Computed values

Task: estimate the DFT (r2SCAN) result for a (110) slab of La2H5 (lanthanum hydride) [I4_1/amd] (9.7 Å thick film).
Answer: electronic DOS in a window of about ±0.2 eV centered on the Fermi energy 0.215 states/eV per atom